NaTlW$_2$O$_8$ in P2/c, monoclinic by r2SCAN meta-GGA → DOS effective mass m$_d$* of the conduction band 6.8 m0, conduction-band effective DOS at 300 K 4.5e+20 cm^-3, gap to the next-higher conduction band 0.00 eV, hole effective mass m$_h$* 4.2 m0, density of states effective mass of holes 7.6 m0, N$_V$ (300 K) 5.3e+20 cm^-3